Calculations on Mg2TiSiN4 (space group Pmn2_1) (+1.5% biaxial strain in the (001) plane) with DFT-HSE06 yield a lattice constant a of 6.459 Å, a lattice constant b of 5.768 Å, a lattice constant c of 4.961 Å, a density of 3.245 g/cm³, a mean distance to the nearest neighbour of 1.845 Å and a shortest distance from Mg to its first shell of neighbours of 2.043 Å.

With DFT (LDA), we obtain for C4H4O2 (space group P-1) (at 1 GPa) (remark: doubtful) an electron effective mass of 2.98 electron masses.